First-principles data

Calculations on Pd₅Ru (space group P-62m, #189) (+3% uniaxial deformation along [11-20]) with LDA yield an atomic volume of 14.2 Å3/atom.

Calculations on ScNb2Mn3 (space group P4/mmm) with HSE06 (remark: doubtful: the run may have ended in a false, metastable or unconverged electronic or spin state) yield an atomic volume of 15.8 Å3/atom.

With PET-MAD-S 1.6 (machine-learned potential), we obtain for Pb₂TlKCl₆ (space group R3, #146) an atomic volume of 33.6 Å3/atom.

With PBEsol, we obtain for MgHg2SSe2 (space group P3m1) an atomic volume of 21.3 Å3/atom.